1. In4 S1 Se5 [Cm, No. 8]: optB88-vdW (remark: doubtful: it includes the strain energy of another functional's geometry) energy of mixing from In2S3 and In2Se3 in the Cm structure 5.547 meV/atom
2. Hg1 Mg1 Te2 [P3m1, No. 156], pressurized to 3 GPa: PET-MAD-S 1.6 (machine-learned potential) mean lattice thermal conductivity at 300 K 1.130 W/(m K), lattice thermal conductivity across the c axis at 300 K 1.284 W/(m K), lattice thermal conductivity along the c axis at 300 K 0.821 W/(m K), mean lattice thermal conductivity at 300 K with a single isotope of each element 1.134 W/(m K)
3. C1 Ge2 Sn3 [I4̄m2, No. 119]: DFT-PBEsol density of states within about 0.2 eV of the Fermi level 0.167 states/eV per atom
4. Ca1 O1 S1 Zn1 [P6₃mc, No. 186], -0.75% uniaxial deformation along [112̄0]: DFT-r2SCAN lowest optical phonon at the zone centre (negative if imaginary) 70.14 cm⁻¹, mean electronic relative permittivity 4.437, long-wavelength refractive index (mean over directions) 2.107